Computed values

Compound & Case & Functional & Remark & Result \\
\hline
an O vacancy near the interface of amorphous HfO2 on amorphous InGa3Zn2O8 & 1.7 Å into the amorphous InGa3Zn2O8 from interface 2, at a site bonded to 2 Ga + 1 In + 1 Zn & TASK & one site in one model; one charge is only metastable; the glass itself may hold the carrier; a nearby site is lower; a lower state of another sort isn't counted; not converged with the cell's size; a lower structure may be missing; the same calculation in HSE06 missed its lab check & transition level above valence band of amorphous InGa3Zn2O8 (+2/+1) 2.87 eV \\
an O vacancy with added 2 H near the interface of amorphous Al2O3 on amorphous InGa3Zn2O8 & 0.7 Å into the amorphous Al2O3 from interface 1 & HSE06 & one site in one model; a metastable level; includes a wider rearrangement of the stack; this method missed its lab check & transition level above valence band of amorphous InGa3Zn2O8 (+1/0) 1.50 eV \\